r²SCAN run on ScCuAuZn (space group F4̄3m) finished: electrons per atom (filled shells, Zn 3d) = 10, band centre from the Fermi level (filled shells, Zn 3d) = -7.41 eV
r²SCAN+U run on Bi₁₂MnO₂₀ (space group C2) finished: field gradient Vzz (Mn) = -8.55 ×10²¹ V/m², field gradient's asymmetry (Mn) = 0.95, quadrupole coupling size (Mn) = 68.3 MHz, highest NQR line (Mn) = 18.2 MHz